PBEsol predicts that rutile TiO$_{2}$ with 1 Ti replaced by Hf in a supercell of 8 formula units ((110) film clamped to the lattice of RuO2, space group P1, the ideal rutile cell's axes a ≤ b, single domain at 0 K and fixed strain) (remark: the same calculation in r2SCAN+rVV10 missed its lab check; functionals disagree on how polar it is; for one orientation of the dopants; the cell is polar, so this may be a frozen ferroelectric's response; undoped rutile TiO2 comes out much too soft) has an avg. static dielectric constant κ of 311, an out-of-plane static κ of 186, an ε$_{a}$(0) of 217, an ε$_{b}$(0) of 256 and a static k value in the c direction of 460. PBE0-D3(BJ) gives the gas-phase reaction SnCl3(hmds) → SnCl3 + hmds (hmds: bis(trimethylsilyl)amido) (remark: not checked against measurements) a bond dissociation enthalpy at 298 K of 314.6 kJ mol⁻¹ and a reaction entropy at 298 K and 1 bar of 219 J/(mol K). transition-state theory on rev-vdW-DF2//r2SCAN+rVV10 gives the reaction MoCl5 → MoCl4* + Cl* on bare WC(0001), ending in W (0.88 nm² cell, gas at 10 Pa) (remark: this method missed its lab check on sticking probabilities; a lower, reacted state exists; an upper limit; no saddle was found; the adsorbed molecule has a nearly broken bond) a log10 of the net turnover frequency in s⁻¹ at 150 °C, neglecting competing reactions of 4.2, a log10 of the net turnover frequency in s⁻¹ at 250 °C, neglecting competing reactions of 4.1, a log10 of the net turnover frequency in s⁻¹ at 350 °C, neglecting competing reactions of 4.1 and a log10 of the net turnover frequency in s⁻¹ at 450 °C, neglecting competing reactions of 4.1. B2GP-PLYP-D3(BJ)//ωB97X-D3(BJ) predicts that the gas-phase dissociative electron attachment e⁻ + Si(NMe2)2(OMe) → Si(NMe2)(OMe) + NMe2⁻ (remark: not checked against measurements) has an E$_{th}$ (thermochemical, 0 K) of 1.43 eV. LAK predicts that NbRuP (space group Pnma) (r2SCAN structure, axes b < a < c) has a specific Sharvin conductance, (001) plane of 0.135 ×10¹⁵ S/m², a specific Sharvin conductance, (100) plane of 0.186 ×10¹⁵ S/m², a specific Sharvin conductance, (010) plane of 0.201 ×10¹⁵ S/m², a specific Sharvin conductance, (110) plane of 0.205 ×10¹⁵ S/m², a specific Sharvin conductance, (101) plane of 0.169 ×10¹⁵ S/m² and a specific Sharvin conductance, (011) plane of 0.193 ×10¹⁵ S/m². r2SCAN+rVV10 gives V/N co-substituted polar orthorhombic HfO$_{2}$, V at 3.12% of the cation sublattice and N at 1.56% of the anion sublattice (stress-free, one quasi-random Hf31VO63N cell, uniform polarization reversal through the tetragonal structure) (remark: not checked against measurements; the tetragonal structure is distorted) a ferroelectric switching barrier of 80.9 meV per formula unit, an energy of the switched state relative to the initial state, with the dopant sites unchanged of 2.9 meV per formula unit and a spontaneous polarisation along c, taken as half the switched charge of 51.8 μC cm⁻². scalar-relativistic ωB97M-V predicts that a single gas-phase pair of neutral V and Au atoms (lowest electronic state found, relative to the separate atoms) (remark: not checked against measurements) has an interaction energy at a separation of 0.7 Å of 727.9 eV, an interaction energy at a separation of 0.8 Å of 421.6 eV, an interaction energy at a separation of 0.9 Å of 253.2 eV, an interaction energy at a separation of 1 Å of 156.2 eV, an interaction energy at a separation of 1.1 Å of 97.80 eV and an interaction energy at a separation of 1.2 Å of 61.91 eV. RPBE predicts that IrAl (CsCl prototype), Σ3 (112)[1$\bar{1}$0] symmetric tilt grain boundary, Ru on Ir site (one solute atom per 0.88 nm²) (remark: not checked against measurements) has a Rice-Wang ΔW$_{sep}$ per solute, most favorable free-surface site on either side of the fracture (< 0 embrittling) of 0.33 eV. rev-vdW-DF2 predicts that solid W(C5Me5)(CH2SiMe3)O2 (CH2SiMe3 has SMILES C[Si](C)(C)[CH2-]) (molecular crystal, space group Pnma, 4 formula units per primitive cell) (remark: this method missed its lab check on differences between like compounds; this functional's sublimation energies depend on the pseudopotentials) has a sublimation energy excluding zero-point and thermal contributions of 129.3 kJ mol⁻¹, an enthalpy of sublimation at 298 K, estimated as the static sublimation energy minus 2RT of 124.3 kJ mol⁻¹, a cohesive energy of the crystal relative to unrelaxed molecules of 139.0 kJ mol⁻¹ and an energy change on relaxing an isolated molecule from its crystal geometry of -9.7 kJ mol⁻¹. HSE06 gives substitutional Sb on the Mo site in freestanding 2H-MoS$_{2}$ monolayer (remark: the spin is unsure; such sites, shapes and spins missed their lab check) a total magnetic moment (spin only) in charge state +1 of 2 Bohr magnetons. r2SCAN+rVV10 gives wurtzite AlN with B on 4.17% of the cation sites ((0001) film at +3% biaxial strain, one quasi-random Al46B2N48 cell) an effective coordination number of Al of 4.0, a mean interatomic distance from Al to its bonded neighbors of 1.914 Å, an effective coordination number of B of 3.9, a mean interatomic distance from B to its bonded neighbors of 1.685 Å, an effective coordination number of N of 3.9 and a mean interatomic distance from N to its bonded neighbors of 1.897 Å. r2SCAN predicts that Ni substituting for Cu at the (101)[010] symmetric tilt grain boundary in θ-CuAl2 (1.08 solute atoms per nm²) (remark: a lower structure of the clean boundary exists) has a min. Ni-Al interatomic distance, d$_{min}$ of 2.34 Å, a min. Ni-Cu interatomic distance, d$_{min}$ of 2.42 Å and an expansion normal to the boundary relative to the clean boundary of -0.02 Å. rev-vdW-DF2//r2SCAN+rVV10 predicts that the reaction Mo(CO)6 → Mo(CO)5* + CO at a full inhibitor layer of butylphosphonic acid (bound by BuPO3H2 + OH* → PC4H10O3* + H2O; 5.4 per nm²) on amorphous Al$_{2}$O$_{3}$ with 7.2×10¹⁴ OH/cm² (1.11 nm² cell) (remark: not checked against measurements; a structure isn't fully relaxed; from a constrained structure, not a true saddle; one patch of a glass that a learned potential made; the reference layer relaxed to a lower form; the slab has a lower form) has an E$_{TS}$ relative to the separated reactants of 11.99 eV and an activation barrier relative to the adsorbed state of 12.39 eV. transition-state theory on rev-vdW-DF2//r2SCAN+rVV10 (no better than guessing on published processes) predicts that the initial uptake of HfCl4 after the inhibitor trimethylamine (100 Pa; a layer with a one-molecule gap in each cell wherever it stays) on bare W(110) versus amorphous Si3N4 with 4.3 NH2 and 4.3 NH per nm² (precursor at 10 Pa) (remark: this method missed its lab check on sticking probabilities; first steps on ideal surfaces, not a film's selectivity; one patch of a glass that a learned potential made; the limits are for a further step that takes 1 s or no time; the slab has a lower form; this approach missed its lab check on selectivity; uptake on Si3N4 may be too high; uptake on W(110) is rough) has a lower limit of log10 of the uptake-rate ratio W(110)/Si$_{3}$N$_{4}$ at 150 °C of -1.6, a lower limit of log10 of the uptake-rate ratio W(110)/Si$_{3}$N$_{4}$ at 250 °C of -4.8, a lower limit of log10 of the uptake-rate ratio W(110)/Si$_{3}$N$_{4}$ at 350 °C of -6.8, an upper end of the range of log10(rate on W(110) / rate on Si$_{3}$N$_{4}$) for uptake at 150 °C of 0.0, an upper end of the range of log10(rate on W(110) / rate on Si$_{3}$N$_{4}$) for uptake at 250 °C of 0.0 and an upper end of the range of log10(rate on W(110) / rate on Si$_{3}$N$_{4}$) for uptake at 350 °C of 0.0. scalar-relativistic Hartree-Fock gives an isolated pair of neutral Ga and Mo atoms (lowest electronic state found, relative to the separate atoms) (remark: not checked against measurements) an interaction energy at a separation of 0.7 Å of 603.8 eV, an interaction energy at a separation of 0.8 Å of 360.6 eV, an interaction energy at a separation of 0.9 Å of 227.6 eV, an interaction energy at a separation of 1 Å of 147.9 eV, an interaction energy at a separation of 1.1 Å of 97.60 eV and an interaction energy at a separation of 1.2 Å of 65.21 eV. PBEsol + a Boltzmann size-effect model predicts that hexagonal LaCu$_{2}$ (space group P6/mmm) (averaged over orientations, single crystal with fully diffuse surfaces) (remark: not checked against measurements; its bulk resistivity comes from a calculation that missed its lab check) has a thin-film resistivity at 295 K and 5 nm thickness of 30.1 μΩ·cm, a thin-film resistivity at 295 K and 10 nm thickness of 24.2 μΩ·cm, a thin-film resistivity at 295 K and 20 nm thickness of 21.2 μΩ·cm and a thin-film resistivity at 295 K and 50 nm thickness of 19.6 μΩ·cm. HSE06-D3//r2SCAN+rVV10 gives SiMe3Cl adsorbed on bare amorphous InGaZnO4 (coverage 0.86 per nm², intact) (remark: not checked against measurements; one small patch, and a learned potential made the glass; at best metastable, as a reacted form is lower in r2SCAN+rVV10) an adsorption energy, negative when adsorption is favourable of -1.26 eV. transition-state theory on RPBE//r2SCAN+rVV10 gives the reaction SiCl2(g) + Cl* → SiCl3* (insertion in a surface bond) at a surface Ge atom next to Ge on Cl/Si(001)-(2×1) (2.36 nm² cell) (remark: not checked against measurements) a log10 of the number of barrier crossings per second per free site from the gas at 1 Torr, 400 °C of -5.4, a log10 of the number of barrier crossings per second per free site from the gas at 1 Torr, 600 °C of -3.8, a log10 of the number of barrier crossings per second per free site from the gas at 1 Torr, 800 °C of -2.7 and a log10 of the number of barrier crossings per second per free site from the gas at 1 Torr, 1000 °C of -2.0. rev-vdW-DF2 predicts that solid Zr(mmp)2(OtBu)2 (molecular crystal, space group P212121, 4 formula units per primitive cell, an ordered model of a disordered crystal) has a mean distance between bonded zirconium and oxygen atoms of 2.146 Å, a minimum intermolecular H–H distance of 2.21 Å, a nearest C–H distance between neighboring molecules of 2.82 Å and a nearest O–H distance between neighboring molecules of 2.65 Å. r2SCAN+rVV10//rev-vdW-DF2 gives HF(ads) → F(ads) + H(ads) on Rh(111) at 11.9 nm⁻² O precoverage (1.01 nm² cell) (remark: the same calculation in rev-vdW-DF2 missed its lab check on clean surfaces' barriers; the slab's lower magnetic state isn't used) a forward activation barrier from the adsorbed reactant of 1.04 eV, a reverse reaction barrier with respect to separately adsorbed products of 0.46 eV, a transition-state level on the energy profile, with the gas-phase reactant as zero of 0.76 eV and a ΔΔE_TS (covered − clean, each vs. gas phase) of 0.50 eV. r2SCAN+rVV10 predicts that (101)-oriented α-cristobalite SiO$_{2}$ whose surface, originally holding 4.9 F/nm², has lost 1.2 O/nm² and gained 2 F for every O lost (1.63 nm² cell) has a shift of the vacuum level from the unmodified surface, relative to the potential deep in the slab of 0.06 eV. r2SCAN-D4//ωB97X-D3(BJ) predicts that the appearance of Cl⁺ from gaseous POCl$_{2}$ under electron impact (co-products: POCl + 2 e⁻) (remark: not checked against measurements) has an E$_{th}$ (thermochemical, 0 K) of 15.00 eV. RPBE on rescaled r2SCAN geometries gives an isolated 0.7 nm thick (110) slab of tetragonal TiAl (space group P4/mmm) (indices of the four-atom cell, 5 atomic layers, both faces Al-terminated, 300 K, current along [001]) (remark: not checked against measurements; functionals differ widely on its moments) a ballistic conductance per unit width of 5.47 G₀/nm, a ballistic conductance per unit area of 0.597 ×10¹⁵ S/m², a Sharvin conductance per unit area relative to the bulk value of 0.834, a conductivity relative to bulk at the same constant relaxation time of 0.620 and a majority-spin ballistic conductance fraction G$_{maj}$/(G$_{maj}$ + G$_{min}$) of 53 %. r2SCAN+rVV10 gives an Al atom (bonded to 2 C and Cl, and to Si and Ti of the surface) of intact adsorbed AlMe2Cl on bare C54-TiSi2(001) (coverage 0.64 per nm²) (remark: the thin slab distorts; the surface is metastable, as it has a lower form; at best metastable, as a reacted form is lower) a min. Al-C bond distance of 1.96 Å, a d$_{max}$(Al–C) of 2.03 Å, a length of the Al–Cl bond of 2.34 Å, a d(Al–Si_surf) of 2.45 Å, a d(Al–Ti_surf) of 2.95 Å and a vertical position with respect to the top non-H surface atom prior to adsorption of 2.2 Å. harmonic transition-state theory on rev-vdW-DF2 predicts that the reaction SiHI2* → SiI2* + H* on Si-terminated hexagonal MoSi2(10-11) (remark: this method missed its lab check on barriers; the surface itself rearranges; the saddle has no imaginary mode on a rigid slab; the barrier may be too low, as DFT didn't follow the whole path) has a log10(k$_{rev}$/s⁻¹) at 300 °C, per site at unit coverages of 7.4. r2SCAN+rVV10 predicts that free-standing 2H-WSe$_{2}$ monolayer containing Fe_W beside V_Se (remark: such values missed their lab check) has a (-/2-) CTL above the VBM of 2.01 eV, a (-/2-) CTL below the CBM of -0.30 eV and an ε(-1/-2) vs. vacuum of -3.34 eV. LC-ωPBE predicts that a near-interface C dangling bond backed by three Si, SiO$_{2}$ on the polar faces of 4H-SiC, model 2 (0.8 Å into the 4H-SiC from interface 2, the C face, (000-1), of 4H-SiC against SiO2, total charge 0, reaction: C• + H2 → C-H + H) (remark: one path at one site in one model; the same calculation in HSE06 missed its lab check) has a ΔE$_{IS}$ vs. DB⁰ + H$_{2}$(g) of 0.15 eV, a transition-state energy relative to the isolated neutral dangling bond and gas-phase H$_{2}$ of 0.64 eV, a relative energy of the final state (zero: separated neutral dangling bond and H$_{2}$ gas molecule) of 0.02 eV and a reaction energy for infinitely separated reactants and products of -0.06 eV. transition-state theory on optB88-vdW//r2SCAN+rVV10 gives the reaction O-H* + HfCp2Cl2 → O-Hf(C5H5)Cl2* + CpH (HfCp2Cl2 = dichlorobis(cyclopentadienyl)hafnium) on a-WO$_{3}$ with 4.1 OH/nm² (W native oxide model) (1.46 nm² cell, gas at 10 Pa) (remark: r2SCAN+rVV10 missed its lab check on sticking probabilities; a lower path may exist; one patch of a glass that a learned potential made; with estimated vibrations) a log10 of the net turnover frequency in s⁻¹ at 150 °C, neglecting competing reactions of -3.4, a log10 of the net turnover frequency in s⁻¹ at 250 °C, neglecting competing reactions of -3.1, a log10 of the net turnover frequency in s⁻¹ at 350 °C, neglecting competing reactions of -3.0 and a log10 of the net turnover frequency in s⁻¹ at 450 °C, neglecting competing reactions of -2.9. B2GP-PLYP-D3(BJ)//ωB97X-D3(BJ) gives the gas-phase dissociative ionization e⁻ + Co(OMe) → Co + OCH3⁺ (rearranged) + 2 e⁻ (remark: not checked against measurements; a ground state's spin is unsure) an E$_{th}$ (thermochemical, 0 K) of 9.75 eV. RPBE//rev-vdW-DF2 predicts that the reaction CH4* → CH3* + H* on Ru(10-15) (remark: not checked against measurements) has a reaction energy for separately adsorbed reactants and products of -0.36 eV. r2SCAN gives a Ga-for-Mg substitution (GaMg) in MgO (charge +1) (remark: such values missed their lab check, which had only other elements; the frozen core may make Mg's shifts 10 to 20% too large) an initial-state Mg 2p core-level binding-energy shift relative to the perfect crystal, averaged over 9 atoms 3.0 Å from the defect center of 0.41 eV and an initial-state Mg 2p core-level binding-energy shift relative to the perfect crystal, averaged over 2 atoms 4.2 Å from the defect center of 0.45 eV. PBE0-D3(BJ)/SMD//B3LYP-D4 gives the aqueous reaction NH2OH + SiF(NH2)2(NHSiH3) → SiF(NH2)2(ONH2) + SiH3(NH2) (undissociated molecules at 1 mol/L in pure water, no explicit solvent) (remark: checked against only a few measurements) a Gibbs free energy of reaction at 25 °C of -20.6 kJ mol⁻¹.